Task: estimate the GGA-PBEsol result for orthorhombic SnTi2O (No. 65).
Answer: DOS near EF (about ±0.2 eV) 0.394 states/eV per atom and avg. Fermi velocity vF 3.784 10⁵ m/s

Task: estimate the GGA-PBEsol result for tetragonal AlMo2Ir (No. 123).
Answer: DOS near EF (about ±0.2 eV) 0.689 states/eV per atom, avg. Fermi velocity vF 2.766 10⁵ m/s, Hill-averaged shear modulus GH 109.7 GPa, Hill Young's modulus EH 286.3 GPa, elastic stiffness c11 475.0 GPa and elastic stiffness c12 108.0 GPa

Q: What does rSCAN give for CuAsS2 (P-4m2) (on the lattice of CuAsSe2)?
A: The DOS near EF (about ±0.2 eV) is 0.388 states/eV per atom and the avg. Fermi velocity vF is 3.393 10⁵ m/s.

Q: What does revPBE give for VWC (Pmn21) (+1.6% uniaxial strain along [100], other dimensions held)?
A: The DOS near EF (about ±0.2 eV) is 0.542 states/eV per atom.